When thermal ALD of MoSi2 on Mo/Si-terminated tetragonal MoSi2(110) from MoF5, then Si2Cl6, then H2 (doses: 10 Pa for 2 s then 100 Pa for 10 s then 100 Pa for 10 s, with 5 s purges) is calculated with a mean-field microkinetic model on rev-vdW-DF2 (worse than guessing on published processes) (remark: this model missed its lab check; growth from the precursor alone may be false; some by-products' volatility is assumed; by-products leave only because the model's crowding weakens their binding; self-limited growth; the amount may depend on the film's assumed reach), the net growth per cycle (GPC) of Mo at 200 °C is 3.8 atoms/nm², the net growth per cycle (GPC) of Si at 200 °C is 7.7 atoms/nm², the net growth per cycle (GPC) of Mo at 300 °C is 5.0 atoms/nm², the net growth per cycle (GPC) of Si at 300 °C is 10 atoms/nm², the net growth per cycle (GPC) of Mo at 400 °C is 11 atoms/nm² and the net growth per cycle (GPC) of Si at 400 °C is 22 atoms/nm².